Simulation summary

amorphous InGaZnO4 (cooled at 270 K/ps), Ga atom (with a share of the trapped electrons; neighbours O at 1.86, 1.87 and 1.90 Å; nearest metal Ga at 2.37 Å; 4.18 Å from the defect) at interstitial H (charge -1; as a hydroxyl; nearest metals Ga at 2.3 Å, Ga at 2.6 Å, In at 2.9 Å, Ga at 2.9 Å and Zn at 3.0 Å)
functional: DFT-r2SCAN
remark: a learned potential made the glass; metals trap two of the electrons, and in HSE06 such forms are almost never as stable as charge +1; includes a lasting rearrangement of the glass
n_s(defect) − n_s(no defect) within the same atom's sphere: 0.09

reaction Ir(MeCp)(chd)* → Ir(chd)* + (MeCp)* on Ir(111) precovered with 5.0 O per nm², 1.61 nm² cell, chd: 1,3-cyclohexadiene
functional: RPBE//rev-vdW-DF2
remark: the barrier may be too high, as the path starts above the reactants' lowest state; the clean surface's value is doubtful; DFT didn't follow the whole path; it binds differently on the clean surface
TS energy shift, covered minus clean surface, gas-referenced: -0.15 eV

monoclinic zirconium(IV) oxide (space group P21/c), Sb-on-Zr substitution (SbZr), charge 0, spin 1/2, about C1 symmetry, nucleus: O with 3 Zr at 2.16 to 2.28 Å and 1 Sb at 2.23 Å, 2.23 Å from the atom with the most spin
functional: PBEsol on HSE06 geometries
remark: this charge is never the stable one
isotropic ¹⁷O hyperfine constant A_iso: -36.3 MHz
¹⁷O dipolar hyperfine coupling T (A∥ = a_iso + 2T): -12.6 MHz
¹⁷O quadrupole coupling constant: -2.22 MHz
net spin within the atom's Voronoi cell: 0.089 electrons

isolated neutral C–Pt atom pair, lowest electronic state found, relative to the separate atoms
functional: scalar-relativistic LDA
remark: not checked against measurements
pair potential V(r) at r = 0.2 Å: 7369.2 eV
pair potential V(r) at r = 0.25 Å: 4529.1 eV
pair potential V(r) at r = 0.3 Å: 2960.6 eV
pair potential V(r) at r = 0.35 Å: 1994.4 eV
pair potential V(r) at r = 0.4 Å: 1381.4 eV
pair potential V(r) at r = 0.45 Å: 984.7 eV

amorphous SiO2 with 4.1 OH groups/nm², Si atom (in Cl2Si; bonded to 2 Cl, and to O and Si of the surface) of reacted SiCl2 (inserted into a surface Si-O bond), coverage 0.69 per nm²
functional: HSE06 ΔSCF on r2SCAN+rVV10 geometries
remark: not checked against measurements; one small patch, and a learned potential made the glass; the surface is metastable, as it has a lower form; other products may be lower
shift in Si 2p3/2 core ionisation energy relative to silicon attached to 2 Cl in SiCl2 gas: -0.86 eV

gaseous InMe(OMe)2, name: dimethoxo(methyl)indium
functional: binary-encounter-Bethe (BEB) theory on Hartree-Fock orbitals with an ωB97M-V threshold
remark: not checked against measurements
electron collisional ionisation rate coefficient in a Maxwellian plasma with kT_e = 2 eV: 2.8e-16 m³/s
electron collisional ionisation rate coefficient in a Maxwellian plasma with kT_e = 3 eV: 2.4e-15 m³/s
electron collisional ionisation rate coefficient in a Maxwellian plasma with kT_e = 5 eV: 1.7e-14 m³/s
electron collisional ionisation rate coefficient in a Maxwellian plasma with kT_e = 10 eV: 9.4e-14 m³/s

4H-carborundum (space group P63mc), Pd-on-Si substitution (PdSi), on the hexagonal site of Si, net spin 1 μB at charge +1 and 2 μB at charge 0
functional: HISS + one-dimensional multiphonon theory with HSE06 coupling
remark: from an extrapolated curve; other routes probably dominate; such values missed their lab check badly, and real capture can be far faster
hole capture cross section by direct multiphonon emission at room temperature for the defect in charge state 0: 3.9e-18 cm²

cubic scandium trialuminide (space group Pm-3m), interstitial B (B_i) diffusion
functional: r2SCAN+rVV10 on rescaled r2SCAN geometries
remark: not checked against measurements
E_m (3D diffusion, without ZPE): 1.70 eV
3D diffusion barrier with r2SCAN zero-point correction: 1.66 eV

transformation of HCl plus Si(NH2)(NHSiH3)3 into NH3 plus SiCl(NHSiH3)3 under aqueous conditions, undissociated molecules at 1 mol/L in pure water, no explicit solvent
functional: ωB97M-V/C-PCM//B3LYP-D4
remark: checked against only a few measurements
change in Gibbs energy on reaction at 25 °C: -47.2 kJ/mol

SiICH2CHCH2* decomposition to CH2CHCH2* + SiI* on an Ni-terminated δ-Ni2Si(100) slab with axes labelled so that b < a < c
functional: RPBE//rev-vdW-DF2
remark: not checked against measurements; a bond is so stretched that an adsorbate may be little more than its pieces
reaction energy with each species adsorbed separately: 0.16 eV

gaseous AlMe2(SiH3), name: dimethyl(silyl)aluminium
functional: ωB97M-V//ωB97X-D3(BJ)
Si 3p AO contribution to the ionized MO (vertical ionization): 42 %
C 2p AO contribution to the ionized MO (vertical ionization): 22 %
Al 3p AO contribution to the ionized MO (vertical ionization): 14 %
H 1s AO contribution to the ionized MO (vertical ionization): 12 %
portion of the vertically ionised orbital falling outside the shells occupied in the free atoms: 4 %
hole-orbital RMS radius (vertical ionisation): 2.1 Å

La-substituted wurtzite AlN (25% of all cation sites) with substitution limited to every second c-plane cation layer, stress-free, Al36La12N48 cell
functional: r2SCAN+rVV10
open-circuit LA velocity along c, v_L^D: 7.89 km s⁻¹